{"compound": "interstitial O in non-crystalline InGaZnO₄", "system": "charge -1, with O bonded to Ga at 1.93 Å, Ga at 2.00 Å, In at 2.12 Å", "method": "r2SCAN", "remark": "a learned potential made the glass", "q_Bader of that O [e]": -1.01}